Calculated properties

compound	space group	method	K6AsBi–Rb6AsBi mixing energy (P-6m2 endmembers as reference) [meV per atom]
Rb5KAsBi	P3m1	SCAN+rVV10	7.827
Rb4K2AsBi	P3m1	DFT-HSE06	10.8